Computed values

## α-cristobalite SiO2(101) with 4.9 single silanols per nm², reaction O-Co(C5H5)* + H2S → O-Co(SH)* + CpH (co-reactant's ligand exchange; following O-H* + CoCp2 → O-Co(C5H5)* + CpH; the grafted Co is bonded to one O and one OH of the surface), 1.63 nm² cell
transition-state theory on r²SCAN+rVV10 results
remark: this method missed its lab check on barriers; a higher saddle may lie on the way; a spin crossing wasn't calculated; its electronic state is in doubt; the products lie above the transition state; the reference surface isn't in its lowest form
log10 of the rate of crossing the barrier in s⁻¹ (from the gas at 1 Torr, per free site, 300 °C): 4.6
log10 of the rate of crossing the barrier in s⁻¹ (from the gas at 1 Torr, per free site, 400 °C): 4.1